Computed values

| formula | case | theory | forming H–C bond length [Å] | Mayer bond order of the forming H-C bond |
|---|---|---|---|---|
| transition state of the gas-phase protolysis Co(EtCp)2 + HI → Co(EtCp)I + EtCpH | quartet path; EtCpH: 1-ethylcyclopentadiene | ωB97X-D3(BJ) | 1.80 | 0.14 |
| transition state of the gas-phase protolysis TaCp(CO)4 + CH3OH → Ta(CH3O)(CO)4 + CpH | singlet reaction channel | ωB97X-D3(BJ) | 1.30 | 0.58 |
| transition state of the gas-phase protolysis Pt(CH3)2(cod) + (CH3)3CNH2 → Pt((CH3)3CNH)(CH3)(cod) + CH4 | singlet path; cod: 1,5-cyclooctadiene | ωB97X-D3(BJ) | 1.41 | 0.51 |